AlAsO3 (space group R-3) (scheme: MBD-FI, parts: layers) was studied in HSE06 without dispersion (on r2SCAN+rVV10's structures), where its exfoliation energy in HSE06 without a dispersion term equals -3.3 meV/Å².
Within HSE06 without dispersion (on r2SCAN+D4's structures), As2MoO7 (space group P2_1/c) (scheme: MBD-FI, parts: layers) is found to have an exfoliation energy in HSE06 without a dispersion term of 1.3 meV/Å².
CrGeTe3 (space group R-3) (scheme: MBD-FI, parts: layers) was studied in HSE06 without dispersion (on r2SCAN+rVV10's structures), where its exfoliation energy in HSE06 without a dispersion term equals -0.7 meV/Å².
Within HSE06 without dispersion (on r2SCAN+rVV10's structures), 3R-NbSe2 (scheme: MBD-FI, parts: layers) is found to have an exfoliation energy in HSE06 without a dispersion term of -1.7 meV/Å².
3R-NbS2 (space group R3m) (scheme: MBD-FI, parts: layers) was studied in HSE06 without dispersion (on r2SCAN+rVV10's structures), where its exfoliation energy in HSE06 without a dispersion term equals -2.1 meV/Å².
Cu3Mg(OH)6Cl2 (space group P-3m1) (scheme: MBD-FI, parts: layers) was studied in HSE06 without dispersion (on r2SCAN+U+rVV10's structures), where its exfoliation energy in HSE06 without a dispersion term equals 23.5 meV/Å².
1T-CrTe2 (scheme: MBD-FI, parts: layers) was studied in HSE06 without dispersion (on r2SCAN+rVV10's structures), where its exfoliation energy in HSE06 without a dispersion term equals 4.0 meV/Å².
CrHfTe4 (space group P2/m) (scheme: MBD-FI, parts: layers) was studied in HSE06 without dispersion (on r2SCAN+rVV10's structures), where its exfoliation energy in HSE06 without a dispersion term equals -0.5 meV/Å².
Within the tool for HSE06 with many-body dispersion, Te3Zr (space group P2_1/m) (scheme: MBD-FI, parts: layers) is found to have an exfoliation energy in HSE06 without a dispersion term of 2.7 meV/Å².
Within HSE06 without dispersion (on r2SCAN+rVV10's structures), S5Sb2Te (space group Cmcm) (scheme: MBD-FI, parts: layers) is found to have an exfoliation energy in HSE06 without a dispersion term of 5.1 meV/Å².
Within HSE06 without dispersion (on r2SCAN+D4's structures), AgCl4Li (space group C2/c) (scheme: MBD-FI, parts: layers) is found to have an exfoliation energy in HSE06 without a dispersion term of -1.9 meV/Å².
1T-HfSe2 (space group P-3m1) (scheme: MBD-FI, parts: layers) was studied in the tool for HSE06 with many-body dispersion, where its exfoliation energy in HSE06 without a dispersion term equals -2.8 meV/Å².